Calculated properties

Within PET-OMat-S (machine-learned potential), Sc5AgAu4 (space group P4/mmm) (remark: without LO-TO splitting) is found to have a highest optical phonon frequency at Γ of 223 cm-1.